DFT results

compound	symmetry	system	method	result
tetragonal Sc2WO6	P4_2/mnm, tetragonal	-	r2SCAN	bulk modulus B 201 GPa
trigonal Cd3I5	P-3m1, trigonal	-	r²SCAN+rVV10	net magnetic moment μ 0.00 μB per atom
Co5Al4Si	P4/mmm	(110) surface	r2SCAN	E_vac − EF 4.97 eV
(10-12) hexagonal Y5Ge3C surface	P6_3/mcm, hexagonal	-	r2SCAN	surface energy 1.03 J m⁻²
hexagonal Ba3Te2O9	P6_3/mmc, hexagonal	-	HSE06	theoretical smallest direct band-gap energy Eg,dir 4.70 eV
(21-30) hexagonal Zn2Ga2O5 surface	P6_3/mmc, hexagonal	-	r2SCAN	surface energy 1.04 J m⁻²
triclinic V8O9	P-1, triclinic	-	HSE06	highest magnetic moment on any atom 2.12 μ_B; Js 0.00 T; energetic preference for ferromagnetism over the lowest-lying alternative ordering -281 meV per magnetic atom
triclinic Cu6Ga6Te5Se7	P1, triclinic	-	HSE06 with spin-orbit coupling	difference between the direct and fundamental band gaps (HSE06+SOC) 0.00 eV; SOC-induced band gap narrowing (HSE06) 0.13 eV